Simulation summary

When In on Hf's site next to Lu on Hf's site in monoclinic HfO2 (P21/c) is calculated with hybrid DFT (HSE06) (remark: the host may rearrange around In_Hf–Lu_Hf(0)), the E_bind for neutral defects (> 0 is attractive) is 1.31 eV.